Simulation summary

| Crystal | Symmetry | System | Functional | Remark | Result |
|---|---|---|---|---|---|
| amorphous indium gallium zinc oxide (In:Ga:Zn = 3:1:1 in atomic ratio) with interstitial oxygen | - | at a site where it rests at charge 0 as a peroxide ion, with O bonded to In at 2.26 Å, In at 2.29 Å, In at 2.31 Å, and O bonded to In at 2.27 Å, In at 2.28 Å | HSE | a learned potential made the glass; not checked against measurements, and a related check on crystals missed; a single hole may be bound too weakly; one site in one model | trap depth E$_{c}$ − E$_{t}$ (0/−) -0.02 eV; trap depth E$_{c}$ − E$_{t}$ (−/2−) 0.38 eV; trap level E$_{t}$ − E$_{v}$ (0/−) 2.02 eV; trap level E$_{t}$ − E$_{v}$ (−/2−) 1.62 eV |
| the gas-phase dissociative electron attachment e⁻ + MoCp(CO)2(NO) → MoCp(CO)(NO)⁻ + CO | - | - | r2SCAN-D4//ωB97X-D3(BJ) | not checked against measurements | thermodynamic energy threshold E$_{thr}$ at 0 K 0.87 eV |
| Re (rhenium) | P6$_{3}$/mmc, no. 194 | I3 stacking fault, also called T2, on the (0001) plane | PBEsol on r2SCAN geometries | not checked against measurements | planar fault energy 53.9 mJ/m² |
| rutile stannic oxide | P4$_{2}$/mnm, no. 136 | interstitial H atom complexed with substitutional In on the Sn site, charge 0, atom: In with 6 O at 2.09 to 2.29 Å, part of the defect | PBEsol ΔSCF on r2SCAN geometries | such values missed their lab check, which had only other elements | In 3d core-level binding energy shift relative to substitutional In on the Sn site in charge state -1 0.61 eV |
| aqueous SiF$_{3}$-OSi(OH)$_{3}$ + HF + H$_{3}$O⁺ reaction (Si–O cleavage, SiO$_{2}$ cluster model) | - | 3 further explicit waters, etchant at 1 mol/L, its parts already together, associative path | DLPNO-CCSD(T)/CBS//B3LYP-D4 plus ωB97M-V/SMD solvation | this method missed its lab check | Gibbs energy of activation at 25 °C taken as the largest increase from the reactants or any preceding minimum 50.3 kJ/mol; log10 k (Eyring, per bond, k in s⁻¹, 25 °C, 1 M preassociated etchant) 4.0 |
| methylated amorphous SiO$_{2}$ with 2.8 × 10¹⁴ Si-CH$_{3}$/cm² and 1.4 × 10¹⁴ OH/cm² (SiOCH model) | - | reaction Ru(tmm)(CO)3 → Ru(tmm)(CO)2* + CO (Ru(tmm)(CO)3 = tricarbonyl(trimethylenemethane)ruthenium) at a full inhibitor layer of bis(dimethylamino)dimethylsilane (bound by SiMe2(NMe2)2 + H* → SiC4H12N* + C2H7N; 0.7 per nm²), 1.45 nm² cell | ωB97M-V//r2SCAN+rVV10 | not checked against measurements; from a constrained structure, not a true saddle; one patch of a glass that a learned potential made; the constraint may raise the top; the slab may have a lower form | transition-state energy relative to the separated reactants 2.02 eV; energy barrier with respect to the adsorbed state 2.65 eV; ΔE‡ shift of the TS level by the inhibitor (inhibited − uninhibited, best site on each) 0.91 eV |
| bond scission in a free FSO$_{3}$H molecule to form SO$_{2}$F and OH | - | parent molecule: fluorosulfonic acid | B2GP-PLYP-D3(BJ)//ωB97X-D3(BJ) | not checked against measurements | D_0 3.79 eV |
| bulk Si (Fd-3m) containing Sb_Si defects at a site fraction of 1.56% (7.7×10²⁰ cm⁻³) | - | periodic array of neutral dopants, at the undoped r2SCAN lattice, no spin-orbit coupling | LAK on r2SCAN geometries | not checked against measurements | relative band velocity at E$_{F}$ (doped/undoped, with the dopant-array band-folding correction) 1; spectral weight of the band crossing E$_{F}$ after unfolding 92 %; Sb-projected weight of the band at E$_{F}$ 5.9 %; projected weight of the undoped band on the atom to be replaced, at the Fermi surface 1.6 % |